Calculated properties

Calculations on a neutral C atom on Si's site in strained Si(001)-2x1:H (−1.5% in-plane, negative for compression) (2.29 nm² cell) with RPBE//r²SCAN+rVV10 (remark: r2SCAN+rVV10 missed its lab check) yield an E_seg(9→1), top layer, negative = favourable of -0.87 eV, a ΔE_seg (L9 → L2), <0 favourable of -0.52 eV, a layer-9-to-layer-3 segregation energy, inter-row position, negative values favour segregation of 0.33 eV, a ΔE(9→3) under a dimer row, negative when favorable of -0.55 eV, a ΔE_seg (L9 → L4, trough site between dimer rows), <0 favourable of 0.24 eV and an E_seg, 9th → 4th layer, under a dimer row (negative if favorable) of -0.41 eV.

Calculations on a neutral Ga atom on Si's site in clean silicon (001) 2×1 surface under an equibiaxial in-plane strain of −1.5% (2.29 nm² cell) with rev-vdW-DF2//r²SCAN+rVV10 (remark: r2SCAN+rVV10 missed its lab check; may include the trapping of the dopant's carrier) yield an E_seg(9→1), top layer, negative = favourable of -0.96 eV, a ΔE_seg (L9 → L2), <0 favourable of -0.38 eV, a layer-9-to-layer-3 segregation energy, inter-row position, negative values favour segregation of -0.21 eV, a ΔE(9→3) under a dimer row, negative when favorable of -0.43 eV and a ΔE_seg (L9 → L6), <0 favourable of -0.02 eV.